{"compound": "tetragonal Ge1 Hf1 O8 Ti1 Zr1", "space_group": "I4̄, No. 82", "system": "Bi incorporated on the Hf sublattice, 1 in 4", "method": "GGA-PBE", "remark": "doubtful: it includes the strain energy of another functional's geometry", "substitutional energy [eV]": 8.24}
{"compound": "monoclinic As1 Bi2 Sb1 Se1 Te5", "space_group": "Pm, No. 6", "method": "PBEsol+D3(BJ)", "remark": "doubtful: it includes the strain energy of another functional's geometry", "formation energy per atom [eV atom⁻¹]": -0.13}
{"compound": "rhombohedral Hg1 Mg1 S2", "space_group": "R3m, No. 160", "system": "neutral vacancy on the S sublattice (next to 1 Hg and 3 Mg), 28-atom cell", "method": "GGA-PBEsol", "computed maximum bandgap in the neighbourhood of the Fermi energy [eV]": 1.112, "computed E_LUMO − E_HOMO [eV]": 1.112}
{"compound": "orthorhombic C1 Ge1 Si2", "space_group": "Pmm2, No. 25", "system": "B incorporated on the Si sublattice (next to 2 Ge and 2 Si), 1 in 16", "method": "GFN1-xTB (tight binding)", "electronic DOS in a window of about ±0.4 eV centered on the Fermi energy [states/eV per atom]": 0.173}
{"compound": "rhombohedral C1 Hf1 N1 Nb1(112̄0) slab", "space_group": "R3m, No. 160", "system": "9.4 Å film", "method": "r2SCAN+rVV10", "remark": "doubtful", "electronic DOS in a window of about ±0.2 eV centered on the Fermi energy [states/eV per atom]": 0.261}
{"compound": "BC2N", "space_group": "P2221", "system": "(110) surface, 7.7 Å film", "method": "MS2", "remark": "doubtful: it includes the strain energy of another functional's geometry", "surface energy per unit area [J m⁻²]": 3.29}
{"compound": "hexagonal As1 P1 Ta2(112̄0) slab", "space_group": "P6̄m2, No. 187", "system": "5.0 Å film", "method": "GGA-PBE", "electronic DOS in a window of about ±0.2 eV centered on the Fermi energy [states/eV per atom]": 0.559}
{"compound": "rhombohedral Ga2 Se1 Te1", "space_group": "R3m, No. 160", "system": "sheet, 3 layers", "method": "HSE06 hybrid DFT", "remark": "doubtful", "CBM depth below vacuum [eV]": 3.55}
{"compound": "rhombohedral Co2 Cr1 Fe3 O8", "space_group": "R3̄m, No. 166", "method": "rigid-ion Morse (force field)", "remark": "not the ground state", "average volume per atom [Å^3/atom]": 10.4}
{"compound": "monoclinic B2 Co2 Fe1 Ni1", "space_group": "Cm, No. 8", "system": "neutral vacancy on the Fe sublattice, 36-atom cell", "method": "r2SCAN meta-GGA", "electronic DOS in a window of about ±0.4 eV centered on the Fermi energy [states/eV per atom]": 0.679, "spin polarization ratio near the Fermi energy [%]": -61.14, "cell spin magnetic moment [μB]": 29.98, "maximum atom-resolved spin moment [μB]": 2.550}
{"compound": "rutile MnF₂", "space_group": "P4₂/mnm, No. 136", "system": "O incorporated on the F sublattice, 1 in 16", "method": "GGA-PBEsol", "unit-cell edge length a [Å]": 4.820, "lattice constant c [Å]": 3.238, "average distance from the dopant site to its 3 nearest neighbors [Å]": 1.911, "relative change in mean atomic volume [%]": -2.491}
{"compound": "zinc-blende AlP", "space_group": "F-43m", "system": "Mg substituting for Al, 1 in 16", "method": "r2SCAN meta-GGA", "remark": "doubtful: it includes the strain energy of another functional's geometry", "substitutional energy [eV]": 1.42}
{"compound": "monoclinic Al6 As2 P3 Sb1(100) slab", "space_group": "C2, No. 5", "system": "12.0 Å film", "method": "HSE03", "computed minimum vertical band gap [eV]": 1.334}
{"compound": "r-BN", "system": "sheet, 2 layers", "method": "PBE0@PBE", "remark": "doubtful", "CBM depth below vacuum [eV]": 0.52, "measured": "BN (cubic, F-43m): electron affinity -0.3 eV"}
{"compound": "rhombohedral S1 Se4 Sn5", "space_group": "R3̄m, No. 166", "method": "GGA-PBEsol", "unit-cell edge length a [Å]": 4.174, "lattice constant c [Å]": 51.08, "density [g cm⁻³]": 6.084, "mean nearest-neighbour (NN) spacing [Å]": 2.943, "shortest interatomic distance [Å]": 2.886}
{"compound": "tetragonal Mg4 Se1 Te3", "space_group": "P4̄m2, No. 115", "system": "Cl incorporated on the Se sublattice, 1 in 4", "method": "GGA-PBEsol", "substitutional energy [eV]": 0.99}
{"compound": "YAgW2O8", "space_group": "C2/m", "method": "SevenNet-0 (machine-learned potential)", "average volume per atom [Å^3/atom]": 13.4}
{"compound": "trigonal C2 Si1 V1", "space_group": "P3m1, No. 156", "system": "Al incorporated on the Si sublattice, 1 in 9", "method": "DFT-LDA", "electronic DOS in a window of about ±0.4 eV centered on the Fermi energy [states/eV per atom]": 0.540, "spin polarization ratio near the Fermi energy [%]": 15.31, "maximum atom-resolved spin moment [μB]": 0.536}
{"compound": "monoclinic Ge2 N8 Si1 Sn3", "space_group": "Pm, No. 6", "system": "neutral Sn-on-Ge antisite defect (site 2 of 2), 28-atom cell", "method": "r2SCAN meta-GGA", "average outward movement of the atoms coordinating the defect site [Å]": 0.141, "largest atomic shift in the host crystal [Å]": 0.231}
{"compound": "Na5LiC6", "space_group": "Imm2", "system": "(010) surface, 18.2 Å film", "method": "HSE06@PBE", "computed band gap [eV]": 4.54}
{"compound": "monoclinic As1 Bi1(100) slab", "space_group": "C2/m, No. 12", "system": "3.6 Å film", "method": "GGA-PBE", "remark": "doubtful", "electron work function [eV]": 4.60}
{"compound": "orthorhombic Cd1 O2 Zn1(010) slab", "space_group": "Pmc2₁, No. 26", "system": "18.0 Å film", "method": "revPBE", "remark": "doubtful: it includes the strain energy of another functional's geometry", "surface energy per unit area [J m⁻²]": 0.69}
{"compound": "C", "space_group": "Fd-3m", "system": "(110) surface, 6.3 Å film, hydrogen-capped", "method": "HSE06@PBE", "computed band gap [eV]": 3.02, "measured": "bulk C (diamond, Fd-3m): band gap 5.4 eV (298 K)"}
{"compound": "hexagonal BaVSe₃", "space_group": "P6₃/mmc, No. 194", "method": "r2SCAN+rVV10", "electronic DOS in a window of about ±0.4 eV centered on the Fermi energy [states/eV per atom]": 0.547, "spin polarization ratio near the Fermi energy [%]": 72.62, "maximum atom-resolved spin moment [μB]": 1.548}